Within r²SCAN+rVV10, cubic LiZrPdTl [F-43m] is found to have a net spin moment of 0.0 μB per atom.

Within PBEsol, ScTiIr5P2 [P4/mmm] (wavelength: 450, thickness: 10) is found to have a chroma of 0.00, a solar absorptance α_s (flat surface) of 43 %, a visible light transmittance of a film 10 nm thick of 10 %, a photon-energy span of the hyperbolic band of 0.07 eV and a reflectivity difference ΔR between polarisations at λ = 450 nm of 3 points.

NaBiSe2 [Fdd2] was studied in r²SCAN+rVV10, where its ΔH_f equals -0.8 eV/atom.

Li2BiInTe4 [I-42m] was studied in derived from perturbation theory for the dielectric response (r²SCAN), where its maximum principal refractive index n_max equals 3.78 and its ⟨Z*⟩(In) equals 2.87 e.

tetragonal Ca5Sb2O2 [P4/mmm] was studied in r²SCAN+rVV10, where its net spin moment equals 0.0 μB per atom.

Within r²SCAN+rVV10, cubic La4Te3 [I-43d] is found to have a ΔH_f of -1.6 eV/atom.

wurtsalt ZnZrN2 was studied in r²SCAN, averaged at 300 K, where its average effective mass of holes equals 0.61 m_e.

tetragonal Ti4NiH5 [P-4m2] was studied in r2SCAN, where its crystal density equals 4.75 g cm⁻³, its formation energy with respect to competing phases equals 23 meV atom⁻¹, its cohesive energy (E_coh) equals 3.97 eV/atom and its density of states at the Fermi level equals 0.52 per eV per atom.

Ni2P3S [P-1] was studied in r2SCAN, where its formation energy with respect to competing phases equals 35 meV atom⁻¹.

tetragonal RbCaSb [P4/nmm] was studied in HSE06, where its theoretical bandgap energy equals 2.1 eV.

Within PBE, from the optical spectrum, hexagonal LuPdPb [P-62m] (wavelength: 633, thickness: 10) is found to have a ħω_p (Drude) of 3.32 eV.

tetragonal TbSc4S5 [I4/m] was studied in PBEsol (remark: 4f moments left out), where its net spin moment equals 0.0 μB per atom.

monoclinic Ge2SeI2 [Cm] was studied in r²SCAN+rVV10, where its ΔH_f equals -0.2 eV/atom.

Within r²SCAN+rVV10, trigonal Sn2As [P-3m1] is found to have a net spin moment of 0.0 μB per atom.

monoclinic CaSnSb2Br4 [P2_1/m] was studied in r²SCAN+rVV10, where its effective hole mass m_h* along the direction of largest mass equals 26.75 m_e, its separation ΔE between the top valence band and the next lower band at the hole band edge equals 0.31 eV, its minimum CB to CB+1 separation ΔE_min around the CBM equals 0.16 eV, its minimum splitting between the top two valence bands near the VBM equals 0.29 eV and its mean in-plane effective mass of electrons m_e* equals 0.28 m_e.

cubic RaZrS3 [Pm-3m] was studied in r²SCAN+rVV10, where its average volume per atom equals 26 Å3/atom.